Computed values

Cu2CdZnO4 (Pm) was studied in r²SCAN, where its mean distance between the copper site and the 4 closest atoms equals 1.979 Å.